Simulation summary

SnNi5 in P-62m by PET-OMat-S (machine-learned potential) -> bulk modulus B 175 GPa
Mg2Pt9Ir in P4/mmm by DFT (PBEsol) -> bulk modulus B 239 GPa
Ti₃Ag₂Al in P4/mmm, no. 123 by EAM (force field) -> bulk modulus B 91 GPa
Ag₃TaSeTe₃ in R3m, no. 160 by PET-OMat-S (machine-learned potential) -> bulk modulus B 43 GPa
In2Al4As5P in P3m1, on the lattice of Ga2Al4As5P by DFT (PBEsol) -> bulk modulus B 92 GPa
Ag₄SnBi in F4̄3m, no. 216 by hybrid DFT (HSE06) -> bulk modulus B 70 GPa
WCoNi6 in P4/mmm by EAM (force field) -> bulk modulus B 197 GPa
Cd₂ZnS₂Te in P3m1, no. 156 by DFT (PBEsol) -> bulk modulus B 54 GPa
KSbF₆ in R3̄, no. 148 by DFT (r2SCAN) -> bulk modulus B 23 GPa
Cd₃Be₂STe₄ in Cm, no. 8 by hybrid DFT (HSE06) -> bulk modulus B 49 GPa
Hf₆RuRh in I4/mmm, no. 139 by hybrid DFT (HSE06) -> bulk modulus B 136 GPa
ZrGeSi₄N₈ in I4̄, no. 82 by PET-OMat-S (machine-learned potential) (remark: doubtful: the cell is unstable against strain in DFT) -> bulk modulus B 205 GPa
HfCr3C2N2 in C2/m by PET-OMat-S (machine-learned potential) -> bulk modulus B 212 GPa
Ta₂Nb₃ in I4/mmm, no. 139 by HSEsol -> bulk modulus B 199 GPa
La₂Pt₅Si₂ in P4/mmm, no. 123 by hybrid DFT (HSE06) -> bulk modulus B 140 GPa
Sc₂Ti₂WAl₃ in I4̄m2, no. 119 by PET-OMat-S (machine-learned potential) -> bulk modulus B 106 GPa